DFT results

HCHO* → CH2* + O* on Ru(0001) precovered with 5.9 Cl/nm², cell cross-section 1.02 nm^2 by harmonic transition-state theory on RPBE//rev-vdW-DF2 -> log10(k_f/s⁻¹) at 200 °C 2.4, log10(k_f/s⁻¹) at 300 °C 4.3, log10(k_f/s⁻¹) at 400 °C 5.7, log10 of the reverse rate constant in s⁻¹ at 300 °C, per site at unit coverages -3.5
inward transport of nitrogen atoms at the (111)-oriented molybdenum surface, adsorbed nitrogen at 9.7 atoms per nm² (5 per cell), only the most loosely bound atom leaving the adlayer, from its most favorable surface site to its most favorable site at most 2.15 Å below the surface by RPBE + harmonic transition-state theory on rescaled rev-vdW-DF2 geometries and vibrations (remark: not checked against measurements; the layer reconstructs the surface, and other reconstructions may be lower; a whole plane shifted sideways, so it may depend on the slab's size; rough, as the saddle is mainly a motion of other atoms; the saddle leads to a state with another adatom moved) -> rate constant at 200 °C expressed as log₁₀(k/s⁻¹) -10.6, rate constant at 300 °C expressed as log₁₀(k/s⁻¹) -6.5, rate constant at 400 °C expressed as log₁₀(k/s⁻¹) -3.6
alpha-cristobalite SiO2 (101) surface carrying 4.9 × 10¹⁴ single silanols/cm², band of the Si-O stretch of OH bonded to Si (mixed with the bend of OH bonded to Si; motion of the slab's own bonds; the lower in wavenumber of 2 such; 2 modes per cell) at the reacting site before the step B-O-H* + Hf(NMe2)4 → B-O-Hf(NMe2)3* + HNMe2 (earlier: BCl3 binds at O-H and loses Cl as HCl, then H2O replaces the grafted group's Cl with OH, releasing HCl (twice)), supercell cross-section 1.6 nm² by DFT (PBEsol) -> d_avg of the bonds involved in the stretching mode 1.628 Å
exchange reaction IrCl(CO)3(g) + SiH2Cl2(g) → IrH(CO)3(g) + SiHCl3(g) by PBE0-D3(BJ)//ωB97X-D3(BJ) (remark: not checked against measurements) -> H(TS) − ΣH(isolated starting reactants) at 298 K for step 2 of 2 on the singlet path 20.7 kJ/mol